DFT results

(110) Pb4Sn2Sb2O13 surface (space group C2221) by DFT (r2SCAN) -> surface energy 1.06 J m⁻²
NbV2 (space group Fd-3m) by G0W0@r2SCAN -> inelastic lifetime τ of 2 eV electrons in the G0W0 approximation 7.9 fs, G0W0 electron inelastic mean free path at 2 eV 1.7 nm, G0W0 electron inelastic mean free path at 5 eV 0.5 nm, inelastic lifetime τ of 2 eV holes in the G0W0 approximation 2.5 fs, hole IMFP at 2 eV (G0W0) 0.6 nm
full-Heusler LuNi2Sn by DFT (r2SCAN) -> magnetization M 0.00 μ_B/atom
Pb3InTe4 (space group Fm-3m) by hybrid DFT (HSE06) -> calculated minimum direct band gap 0.46 eV